Computed values

Compound	Symmetry	Case	Method	Remark	Result
IrTe6I3	R-3c	-	hybrid DFT (HSE06)	-	electronic part of the relative permittivity (εel) 11.4; real part of the refractive index 3.38; birefringence 0.911; normal-incidence reflectance below the band gap 0.295; αe 63.8 Å³ per formula unit
Li5Tl2	R-3m	-	DFT (r2SCAN)	-	SC transition temperature (mu star = 0.10) 2.0 K; SC transition temperature (mu star = 0.16) 0.81 K
Bi2O2Se	C2/c	mobile holes (h⁺)	r2SCAN + SOC	The undoped crystal's own electrons and holes change the coefficient by 10 μV/K or more up to 10¹⁸ per cm³ at 900 K, and the second set's often at heavier doping and lower temperature too. Those values hang on the gap, and on giving electrons and holes the same relaxation time. r2SCAN usually makes a gap too narrow. HSE06 gives these bands a gap of 1.41 eV	(PF/τ)_max (300 K) 30 ×10¹⁰ W/(m K² s); (PF/τ)_max (600 K) 52 ×10¹⁰ W/(m K² s); (PF/τ)_max (900 K) 62 ×10¹⁰ W/(m K² s)
hexagonal BN	-	n-type carriers	HSE06 + SOC	-	absolute Seebeck coefficient S(T = 300 K) at doping level N = 1e+18 cm⁻³ -477 uV/K; absolute Seebeck coefficient S(T = 300 K) at doping level N = 1e+19 cm⁻³ -282 uV/K; absolute Seebeck coefficient S(T = 300 K) at doping level N = 1e+20 cm⁻³ -113 uV/K; absolute Seebeck coefficient S(T = 300 K) at doping level N = 1e+21 cm⁻³ -32 uV/K